Q: What does r2SCAN+D3(BJ)-ATM give for Sr2InNbO6 [No. 225] (remark: without LO-TO splitting)?
A: The highest Γ-point phonon frequency is 866 cm^-1.

Task: estimate the PET-MAD-S 1.6 (machine-learned potential) result for Rb3AuI2 [Immm].
Answer: bulk modulus K 10 GPa

Q: What does r2SCAN+rVV10 give for MoMnIrSi [No. 44] (remark: doubtful)?
A: The mean atomic volume is 13.3 A^3/atom.

Q: What does MACE-MPA-0 (machine-learned potential) give for Ba2Au4ZnGaIn2 [No. 21] (under biaxial strain of +2% in the (001) plane, other dimensions fixed)?
A: The E_strain is 6.305 meV/atom and the avg. in-plane stress (+ = tension) is 1.874 GPa.

Q: What does r2SCAN give for Cd4STeSe2 [No. 7]?
A: The harmonic mean of the directional hole effective masses is 0.301 m0, the maximum zone-centre vibrational frequency of the computational cell is 261.9 cm^-1 and the energy relative to the composition-weighted average of Cd4SSe3 and Cd4STe3 in their Pmn21 forms is 5.327 meV/atom.

Task: estimate the PET-OMat-S (machine-learned potential) result for YCoAl2 [No. 63] (uniaxial [100] strain of +1%) (remark: without LO-TO splitting).
Answer: highest Γ-point phonon frequency 336 cm^-1

Task: estimate the LDA result for KLu2NbO6 [No. 146] (remark: doubtful: it includes the strain energy of another functional's geometry).
Answer: formation enthalpy -3.30 eV atom⁻¹

Task: estimate the r2SCAN result for Sc3In4Si2 [No. 189].
Answer: electron-phonon resistivity at 300 K 84.3 μΩ-cm

Task: estimate the OFR2 result for BaSrPtGa [No. 160].
Answer: electronic density of states near the Fermi level (within about 0.2 eV) 1.008 states/eV per atom and Fermi velocity averaged over the Fermi surface 2.841 10⁵ m/s

Task: estimate the PBEsol result for Al2B3N5 [Imm2] (-2% biaxial strain in the (001) plane) (remark: without LO-TO splitting).
Answer: highest Γ-point phonon frequency 1063 cm^-1

Task: estimate the HISS+SOC result for BaHBrCl [Pm] (at 4 GPa).
Answer: computed band gap 6.91 eV

Q: What does HSEsol give for CdMg4SSe4 [No. 119]?
A: The computed band gap is 2.89 eV.

Q: What does PET-MAD-S 1.6 (machine-learned potential) give for BaZnGa3 [No. 119]?
A: The lowest zone-center optical phonon frequency (negative if imaginary) is 48.43 cm^-1.

Task: estimate the BEEF-vdW result for La5Si2O12 [No. 12] (remark: doubtful: it includes the strain energy of another functional's geometry).
Answer: formation enthalpy -3.14 eV atom⁻¹

Task: estimate the PBEsol result for PbZnSeTe [No. 9] (at the lattice parameters of CdZnSeTe) (remark: without LO-TO splitting).
Answer: highest Γ-point phonon frequency 226 cm^-1

Task: estimate the r2SCAN result for Sc3In2N5 [I4/mmm].
Answer: harmonic mean of the directional hole effective masses 0.542 m0, Hill shear modulus 132.0 GPa, Hill-averaged Young's modulus 324.6 GPa, elastic constant C11 400.9 GPa and elastic constant C12 77.37 GPa

Q: What does r2SCAN give for PbGe2Si5 [No. 156] (remark: without LO-TO splitting)?
A: The highest Γ-point phonon frequency is 467 cm^-1.

Q: What does r2SCAN give for Ti2N [No. 164] (remark: without LO-TO splitting)?
A: The highest Γ-point phonon frequency is 572 cm^-1.

Q: What does PBEsol give for TiWCN [No. 109]?
A: The formation enthalpy is -0.78 eV atom⁻¹.

Q: What does SG4 give for MgGeAs2 [No. 33]?
A: The harmonic mean of the directional hole effective masses is 0.182 m0.

Task: estimate the r2SCAN+D3(BJ) result for InPS3 [C2/m] (remark: without LO-TO splitting).
Answer: highest Γ-point phonon frequency 437 cm^-1

Q: What does LDA give for Sr2HfZrO6 [No. 87] (remark: doubtful: it includes the strain energy of another functional's geometry)?
A: The formation enthalpy is -3.75 eV atom⁻¹.

Q: What does HSE06 give for BaLuO6Br [No. 149]?
A: The computed band gap is 2.94 eV.

Task: estimate the PET-OMat-S (machine-learned potential) result for ferroelectric LiTaO3 [R3c] (-3% uniaxial strain along [0001]) (remark: without LO-TO splitting).
Answer: highest Γ-point phonon frequency 899 cm^-1